Simulation summary

Task: estimate the r2SCAN meta-GGA result for a Fe substitutional on vanadium ($\mathrm{Fe_{V}}$) in alpha-divanadium pentoxide (substituted fraction x = 1/8) (remark: doubtful).
Answer: substitution energy E$_{sub}$ 5.55 eV

Q: What does r2SCAN+SOC give for a Zn substitutional on Al ($\mathrm{Zn_{Al}}$) in Al1 Pd1 Pt2 (P4/mbm) (substituted fraction x = 1/8)?
A: The substitution energy E$_{sub}$ is 1.24 eV.

Q: What does mBEEF give for Pt substituting for Rh (site 1 of 2) in Ti2CrRh2CoAl2 (P-4m2) (1 in 8) (remark: doubtful: it includes the strain energy of another functional's geometry)?
A: The substitution energy E$_{sub}$ is -0.09 eV.

Task: estimate the r2SCAN+SOC result for a Ga substitutional on Si ($\mathrm{Ga_{Si}}$) (next to 3 Ni and 6 Ti) in Ni1 Si1 Ti1 (P$\bar{6}$2m) (substituted fraction x = 1/9).
Answer: substitution energy E$_{sub}$ 1.05 eV